{"formula": "strontium orthovanadate", "sg": "No. 166", "case": "-1.5% equibiaxial strain in (0001)", "xc": "HSE", "strain normal to the (0001) plane [%]": 0.983}
{"formula": "TiPt2S2Se4", "sg": "No. 164", "case": "-1% equibiaxial strain in (0001)", "xc": "r2SCAN+D3(BJ)", "strain normal to the (0001) plane [%]": 1.695}
{"formula": "copper(I) chromite", "sg": "No. 194", "case": "+1.5% equibiaxial strain in (0001)", "xc": "GGA-PBEsol", "strain normal to the (0001) plane [%]": -0.882}
{"formula": "titanium(IV) selenide", "sg": "No. 186", "case": "-0.8% equibiaxial strain in (0001)", "xc": "r2SCAN+D3(BJ)", "strain normal to the (0001) plane [%]": 0.423}
{"formula": "Mn3Cr5Fe3Si5", "sg": "No. 160", "case": "-3% equibiaxial strain in (0001)", "xc": "r²SCAN", "remark": "doubtful", "strain normal to the (0001) plane [%]": 0.400}
{"formula": "MnO", "sg": "R-3m", "case": "-1.2% biaxial strain in the (0001) plane", "xc": "GGA-PBEsol", "remark": "doubtful", "strain normal to the (0001) plane [%]": 1.389}
{"formula": "Al2B3P4As", "sg": "No. 160", "case": "-2% equibiaxial strain in (0001)", "xc": "r²SCAN", "strain normal to the (0001) plane [%]": 0.663}
{"formula": "Zn4Hg3Se3Te4", "sg": "No. 160", "case": "-2% equibiaxial strain in (0001)", "xc": "r²SCAN", "strain normal to the (0001) plane [%]": 1.453}
{"formula": "BC2V6", "sg": "R-3", "case": "-1% biaxial strain in the (0001) plane", "xc": "r²SCAN", "strain normal to the (0001) plane [%]": 0.415}
{"formula": "Ca3PdGa3Ge2", "sg": "No. 189", "case": "+3% equibiaxial strain in (0001)", "xc": "r²SCAN", "strain normal to the (0001) plane [%]": -1.731}
{"formula": "wurtzite zinc polonide", "case": "+2% equibiaxial strain in (0001)", "xc": "r²SCAN", "strain normal to the (0001) plane [%]": -1.079}
{"formula": "Sn2Te3", "sg": "No. 166", "case": "+3% equibiaxial strain in (0001)", "xc": "rVV10", "strain normal to the (0001) plane [%]": -4.848}
{"formula": "Ga3AlPSb3", "sg": "No. 160", "case": "+0.5% equibiaxial strain in (0001)", "xc": "r²SCAN", "strain normal to the (0001) plane [%]": -0.242}
{"formula": "cadmium metastannate", "sg": "No. 167", "case": "-1% equibiaxial strain in (0001)", "xc": "r²SCAN", "strain normal to the (0001) plane [%]": 1.020}
{"formula": "Ca3Ag2Sn2As4", "sg": "No. 164", "case": "+0.5% equibiaxial strain in (0001)", "xc": "r2SCAN+rVV10", "strain normal to the (0001) plane [%]": -0.345}
{"formula": "CrSn2", "sg": "No. 180", "case": "-1.5% equibiaxial strain in (0001)", "xc": "GGA-PBEsol", "strain normal to the (0001) plane [%]": 0.725}